Task: estimate the r²SCAN result for C on Si's site in α-quartz SiO2 in P3221 (charge 0, C2 symmetry, local vibrational mode: the highest of 6, in a phonon gap) (remark: its lab check passed, but had no case like this).
Answer: harmonic isotopic shift Δν relative to ¹²C on ¹³C labeling of the defect's C atom -17.4 1/cm

Q: What does r²SCAN give for a C–In defect pair (C(i)–In(Si)) in Si (charge -1, Cs symmetry, local vibrational mode: the highest of 3)?
A: The harmonic isotopic shift Δν relative to ¹²C on ¹³C labeling of the defect's C atom is -36.1 1/cm.

Task: estimate the r²SCAN result for a C–C defect pair (C(i)–C(i)) in 4H-SiC (4H polytype, charge 0, Cs symmetry, local vibrational mode: the 2nd highest of 7, shared by the defect's C and C).
Answer: ¹²C→¹³C isotope shift of the harmonic frequency with both defect C atoms substituted -44.7 1/cm and change in harmonic wavenumber when one carbon-12 atom 1.42 Å from the defect's carbon is replaced by carbon-13 -4.8 1/cm

Task: estimate the r²SCAN result for a H–Ge defect pair (H(i)–Ge(Ga)) in gallium nitride (GaN) (charge 0, Cs symmetry, local vibrational mode: the 2nd highest of 3).
Answer: deuterium isotopic shift Δν in the harmonic approximation (D substituted for the defect H) -377.1 1/cm and ν(H)/ν(D) (harmonic, H → D at the defect) 1.373

Task: estimate the r²SCAN result for Be on Hf's site in monoclinic HfO2 in P21/c (charge -2, C1 symmetry, local vibrational mode: the 2nd highest of 2) (remark: its lab check passed, but had no case like this; may lie within the host's longitudinal optical band).
Answer: harmonic isotopic shift on replacing ¹⁶O with ¹⁸O at a site 1.55 Å from the defect's Be -16.3 1/cm

Task: estimate the r²SCAN result for a H–Al defect pair (H(i)–Al(Ga)) in indium gallium zinc oxide (InGaZnO4) in P2/m, monoclinic (Ga and Zn ordered in rows, charge +1, C1 but nearly Cs symmetry, local vibrational mode: the 3rd highest of 4) (remark: its lab check passed, but had no case like this; may lie within the host's longitudinal optical band).
Answer: deuterium isotopic shift Δν in the harmonic approximation (D substituted for the defect H) -2.5 1/cm and ν(H)/ν(D) (harmonic, H → D at the defect) 1.003